Calculated properties

compound; system; theory; remark; result
β-Si3N4(0001) with 6.0 OH and 6.0 NH per nm²; reaction O-H* + MoCp2H2 → O-MoH(C5H5)2* + H2 (MoCp2H2 = bis(cyclopentadienyl)dihydridomolybdenum), 1.50 nm² cell, gas at 10 Pa; transition-state theory on r2SCAN+rVV10; "this method missed its lab check on sticking probabilities; the slab has a lower form; with estimated vibrations"; "Arrhenius activation energy of the surface reaction starting from the adsorbed state at 250 °C 1.65 eV; log10 of the pre-exponential factor for the reaction from the adsorbed state in s⁻¹ at 250 °C 13.2; log10 of the forward rate constant from the adsorbed state (s⁻¹) at 250 °C -2.7; base-10 logarithm of the reverse rate coefficient in s⁻¹ at 250 °C -1.0; log10 of the reaction probability per surface collision at 250 °C -12.9"
clean ruthenium (0001) surface; "reaction Hf(OiPr)4 → C12H27HfO4* + H* (by C-H scission; Hf(OiPr)4 = tetraisopropoxohafnium) at a full inhibitor layer of aniline (bound by aniline → C6H6N* + ½ H2; 1.9 per nm²), less one molecule per cell,, A = 1.57 nm², P = 10 Pa"; transition-state theory on r2SCAN+rVV10; "not checked against measurements; with estimated vibrations"; "Arrhenius activation energy of the surface reaction starting from the adsorbed state at 250 °C 0.90 eV; log10 of the pre-exponential factor for the reaction from the adsorbed state in s⁻¹ at 250 °C 13.1; log10 of the forward rate constant from the adsorbed state (s⁻¹) at 250 °C 4.4; base-10 logarithm of the reverse rate coefficient in s⁻¹ at 250 °C 6.4; log10 of the reaction probability per surface collision at 250 °C 0.0"
methylated amorphous SiO2 (a model of SiOCH), with 2.8 Si-CH3 and 1.4 OH per nm²; reaction O-H* + MoCp2H2 → O-MoH2(C5H5)* + CpH (MoCp2H2 = bis(cyclopentadienyl)dihydridomolybdenum), 1.45 nm² cell, gas at 10 Pa; transition-state theory on rev-vdW-DF2//r2SCAN+rVV10; "this method missed its lab check on sticking probabilities; one patch of a glass that a learned potential made; the slab may have a lower form"; "Arrhenius activation energy of the surface reaction starting from the adsorbed state at 250 °C 1.66 eV; log10 of the forward rate constant from the adsorbed state (s⁻¹) at 250 °C -4.4; base-10 logarithm of the reverse rate coefficient in s⁻¹ at 250 °C 3.1; log10 of the reaction probability per surface collision at 250 °C -15.1"
clean tungsten (110) surface; "reaction Hf(MeCp)2Me(OMe) → C14H19HfO* + H* (by C-H scission; Hf(MeCp)2Me(OMe) = methoxo(methyl)bis(methylcyclopentadienyl)hafnium) at a full inhibitor layer of (dimethylamino)trimethylsilane (bound by SiMe3(NMe2) → SiC5H14N* + ½ H2; 2.0 per nm²), A = 1.48 nm², P = 10 Pa"; transition-state theory on r2SCAN+rVV10; "not checked against measurements; from a constrained structure, not a true saddle; the inhibitors move aside, over an unknown barrier; the top may be a constrained point on the way into the layer; with estimated vibrations"; "Arrhenius activation energy of the surface reaction starting from the adsorbed state at 250 °C 0.63 eV; log10 of the pre-exponential factor for the reaction from the adsorbed state in s⁻¹ at 250 °C 10.1; log10 of the forward rate constant from the adsorbed state (s⁻¹) at 250 °C 4.1; base-10 logarithm of the reverse rate coefficient in s⁻¹ at 250 °C 2.0; log10 of the reaction probability per surface collision at 250 °C -10.0"
amorphous Al2O3 with 7.2 OH per nm²; "reaction C3H7O* + H2 → iPrOH + H* at a full inhibitor layer of isopropanol (bound by iPrOH + OH* → C3H7O* + H2O; 3.6 per nm²), 1.11 nm² cell, gas at 10 Pa"; transition-state theory on HSE06-D3(BJ)//r2SCAN+rVV10; "r2SCAN+rVV10 missed its lab check on layers' densities and losses; one patch of a glass that a learned potential made; the slab has a lower form"; "Arrhenius activation energy of the surface reaction starting from the adsorbed state at 250 °C 1.57 eV; log10 of the forward rate constant from the adsorbed state (s⁻¹) at 250 °C -3.4; base-10 logarithm of the reverse rate coefficient in s⁻¹ at 250 °C 12.7; Arrhenius activation energy for product desorption into the gas phase at 250 °C 0.83 eV; log10 of the desorption rate constant of the gaseous product in s⁻¹ at 250 °C 10.1; log10 of the reaction probability per surface collision at 250 °C -19.9"
amorphous HfO2 with 6.7 OH/nm²; "reaction O-H* + HfCpCl3 → O-HfCl3* + CpH (HfCpCl3 = trichloro(cyclopentadienyl)hafnium) at a full inhibitor layer of bis(dimethylamino)dimethylsilane (bound by SiMe2(NMe2)2 + H* → SiC4H12N* + C2H7N; 1.7 per nm²), less one molecule per cell,, A = 1.19 nm², P = 10 Pa"; transition-state theory on optB88-vdW//r2SCAN+rVV10; "not checked against measurements; a higher saddle may lie on the way; an unconfirmed saddle; one patch of a glass that a learned potential made; other bonds change too; with estimated vibrations"; "Arrhenius activation energy of the surface reaction starting from the adsorbed state at 250 °C 0.46 eV; log10 of the forward rate constant from the adsorbed state (s⁻¹) at 250 °C 8.6; log10 of the reaction probability per surface collision at 250 °C -0.1"
clean copper (111) surface; "reaction [C2H3O2]* + Hf(MeCp)2Me(OMe) → Me* + [C2H3O2]Hf(MeCp)2(OMe)* (Hf(MeCp)2Me(OMe) = methoxo(methyl)bis(methylcyclopentadienyl)hafnium) at a full inhibitor layer of acetic acid (bound by AcOH → C2H3O2* + ½ H2; 6.7 per nm²), less one molecule per cell,, A = 1.48 nm², P = 10 Pa"; transition-state theory on optB88-vdW//r2SCAN+rVV10; "not checked against measurements; an unconfirmed saddle; with estimated vibrations"; "Arrhenius activation energy of the surface reaction starting from the adsorbed state at 250 °C 1.26 eV; log10 of the forward rate constant from the adsorbed state (s⁻¹) at 250 °C -0.5; base-10 logarithm of the reverse rate coefficient in s⁻¹ at 250 °C -3.3; log10 of the reaction probability per surface collision at 250 °C -11.8"